DFT results

Within GGA-PBEsol, ZnCd₂Se₃ (#9) (remark: without LO-TO splitting) is found to have a highest-frequency Γ mode without LO–TO splitting of 210 cm^-1.

AlAsO₄ (#4) was studied in HSE, where its calculated minimum direct band gap equals 6.330 eV.

Within WC, Sc₂GeSe (#166) is found to have a D(E) averaged from about 0.2 eV below to about 0.2 eV above EF of 0.222 states/eV per atom and an average Fermi velocity of 5.169 10⁵ m/s.

Within r²SCAN, Hf₄PtZn (#123) is found to have a calculated density of 13.91 g cm⁻³, an average nearest-neighbor distance of 2.881 angstrom, a lattice constant a of 3.268 angstrom, a cell length c of 10.90 angstrom and a mean Zn-site bond distance (CN = 8) of 2.892 angstrom.